Formula, Symmetry, System, Theory, Lowest optical phonon at the zone centre (negative if imaginary) [cm⁻¹]
AlTaO4, F-43m, on the lattice of AlVO4, hybrid DFT (HSE06), -223.8